DFT results

Task: estimate the r2SCAN result for the Li-W-Os compound LiWOs<sub>2</sub> in Fm-3m, #225.
Answer: average volume per atom 13.8 A^3/atom

Q: What does r2SCAN give for YBO<sub>3</sub> in P2<sub>1</sub>2<sub>1</sub>2<sub>1</sub>, #19?
A: The computed band gap is 5.76 eV.